First-principles data

Crystal	System	Functional	Remark	Result
TiN (100), bare	reaction Mo(cht)(CO)3 → Mo(cht)(CO)2* + CO* (Mo(cht)(CO)3 = tricarbonyl(cycloheptatriene)molybdenum) at a full inhibitor layer of butylphosphonic acid (bound by BuPO3H2 → PC4H10O3* + ½ H2; 5.6 per nm²), 1.78 nm² cell	optB88-vdW//r2SCAN+rVV10	not checked against measurements; a surface atom is drawn up, over an unknown barrier; from a constrained structure, not a true saddle; its electronic state is in doubt	ΔETS (vs. separated reactants) 8.55 eV; activation energy Ea referenced to the adsorbed state 9.12 eV; ΔETS = ETS(with inhibitor) − ETS(without inhibitor), best site on each surface 9.40 eV
Si DB (Si_3 back-bonded) near SiO2/Si0.75Ge0.25(001), with Si0.75Ge0.25 strained to Si	0.8 Å into the Si0.75Ge0.25 from interface 2, total charge 0, reaction: Si• + HF → Si-F + H	LC-ωPBE	one path at one site in one model; the released atom ends up bonded, not free; not checked against measurements	energy barrier from the initial state to the transition state 1.29 eV
AlN (aluminum nitride)	C(Al) center, charge +2, spin 1/2, about Cs symmetry, nucleus: N with 4 Al at 1.87 to 1.91 Å, 2.89 Å from the atom with the most spin, mean of 2 alike	HSE06	-	principal component of A(¹⁴N) with the smallest absolute value 1.32 MHz; intermediate-magnitude principal value of the ¹⁴N hyperfine tensor 1.33 MHz; principal ¹⁴N hyperfine coupling constant of largest magnitude 8.08 MHz; core-polarization correction to the ¹⁴N Fermi-contact hyperfine coupling -2.08 MHz
gas-phase reaction Si(CH3)3(N(CH3)2) + SiF(OH)(OSiH3)2 → Si(CH3)3(OSiF(OSiH3)2) + HN(CH3)2	second reactant: a molecular model of a silanol beside a fluoride; surface modeled: silica	transition-state theory with Eckart tunneling on r2SCAN-D4//ωB97X-D3(BJ)	not checked against measurements	log10 rate constant (cm3 molecule-1 s-1, 100 °C, high-P limit) -20.5; log10 rate constant (cm3 molecule-1 s-1, 200 °C, high-P limit) -20.0; log10 rate constant (cm3 molecule-1 s-1, 300 °C, high-P limit) -19.6; log10 rate constant (cm3 molecule-1 s-1, 400 °C, high-P limit) -19.3
amorphous phase of In-Ga-Zn-O with 3:1:1 cation stoichiometry	O atom (bonded to 3 In and 1 Ga; 3.36 Å from the defect) at interstitial H (charge +1; as a hydroxyl; nearest metals In at 2.4 Å, In at 2.8 Å, Zn at 2.8 Å, In at 2.8 Å and In at 2.9 Å)	r²SCAN	not checked against measurements; a learned potential made the glass; without the cell's charged background, about 0.2 eV higher per unit of positive charge; with the core hole its sign may differ	initial-state ΔBE(O 1s) vs. the O mean in the defect-free film 0.46 eV; initial-state contribution to the O 1s binding energy shift, referenced to the same atom with no defect present 0.03 eV
clean MgO(100) slab	C atom (in C2H3O2; bonded to 3 H and C) of reacted acetic acid (split into C2H3O2 (on Mg) and H (on O)), coverage 0.71 per nm²	PBEsol ΔSCF on r2SCAN+rVV10 geometries	other products may be lower	C 1s core-level binding energy (CLBE, from the surface's pre-adsorption vacuum level, aligned to one measured peak) 289.84 eV
the reaction C2H5* + O* → C2H4* + OH* on Co(0001)	-	r2SCAN+rVV10//rev-vdW-DF2	the same calculation in rev-vdW-DF2 missed its lab check	activation energy relative to the separately adsorbed reactants 0.93 eV
C interstitial in a stack of amorphous HfO2 between two TiN(001) electrodes with 5.2 more O per nm²	in the electrode's outer plane at interface 1, 8.6×10¹³ per cm²	GGA-PBEsol	one site in one model; includes another atom's leaving its site	Bader charge on C -0.43 e